First-principles data

According to mBEEF, a (11-20)-oriented surface of rhombohedral KScSe₂ (R3m, No. 160) (5.9 Å thick) has an E_vac − E_VBM of 4.7 eV.

According to B3PW91, a neutral H interstitial defect in trigonal CsK₂ScP₂O₈ (P-3m1, No. 164) (28 atoms/cell) has a computed max. energy gap near EF of 4.897 eV and a computed HOMO-LUMO energy gap ΔEHL of 0.000 eV.

At the r²SCAN level, a (110)-oriented surface of tetragonal ScAuAg (P4/mmm, No. 123) (9.9 Å thick) shows a density of states N(E) averaged over approximately EF ± 0.2 eV of 0.571 states/eV per atom.

According to vdW-DF2, tetragonal V₂Se (P4/nmm, No. 129) has a computed band-gap energy of 0.0 eV.

According to r²SCAN, neutral antisite Mg on the Pd sublattice (12-fold site) in tetragonal MgPd₅Ga (P4/mmm, No. 123) (28 atoms/cell) has a mean outward relaxation of the nearest neighbours around the defect of 0.002 Å and a maximum change in position of a host atom of 0.135 Å.

According to HSE, a neutral missing Se atom in a sheet of WMoS₃Se (36 atoms/cell) (remark: doubtful) has an E_vac − E_CBM of 4.5 eV.

At the r²SCAN level, Ga-site Zn in tetragonal LaCu₂GaGe (I4mm, No. 107) (site fraction 1/5) shows a cell parameter a of 4.250 Å, a c lattice constant of 10.07 Å, an average distance from the impurity site to the 5 nearest atoms of 2.483 Å and a relative change in volume per atom of -0.070 %.

At the GGA-PBEsol level, tetragonal PtNi₅Al₆ (P4/mmm, No. 123) shows a density of states N(E) averaged over approximately EF ± 0.4 eV of 0.417 states/eV per atom.

At the HSE level, a (10-10)-oriented surface of trigonal Fr₂ThI₆ (P-3m1, No. 164) (14.5 Å thick) shows an E_vac − E_VBM of 6.3 eV.

At the HISS level, rhombohedral InAl₃BAs₅ (R3m, No. 160) shows a computed Eg (direct) of 0.523 eV and an orientationally averaged effective hole mass (harmonic average) of 0.264 m_0.

At the r²SCAN level, rhombohedral Mn₂Ni₃Ge (R-3m, No. 166) shows a cell parameter a of 4.830 Å and a c lattice constant of 11.22 Å.

At the PET-OMat-S (machine-learned potential) level, tetragonal CaMg₄La₅ (P4/mmm, No. 123) shows a C44 of 28.35 GPa, a ν_VRH of 0.262, a longitudinal sound velocity vl (polycrystalline) of 3.392 km/s, a vt (polycrystal) of 1.928 km/s and a Debye temperature from elastic constants of 198.9 K.